| formula | symmetry | case | theory | average DOS within approximately ±0.4 eV of the Fermi level [states/eV per atom] |
|---|---|---|---|---|
| HfWCN | P3m1 | Zr substituting for Hf, 1 in 9 | PW91 | 0.375 |